formula	method	remark	result
the gas-phase dissociative electron attachment e⁻ + InClBr2 → InClBr + Br⁻	PBE0-D3(BJ)//ωB97X-D3(BJ)	not checked against measurements	0 K thermochemical threshold energy -0.14 eV
CH3N adsorbed on Hf/N-terminated HfN(100)	rev-vdW-DF2	this method missed its lab check; the program warned about an electronic state	ΔEf (vs. CH₄(g), NH₃(g), H₂(g)) 0.69 eV